DFT results

[r2SCAN+D3 (on a learned potential's structures, which DFT didn't relax again where its forces were small, with any size correction from that potential's own relaxations)] VSb2I2 (P-3m1), ion: I, by: vacancy, directions: 1: V_I hopping barrier E_mig for the easiest percolating pathway = 1.25 eV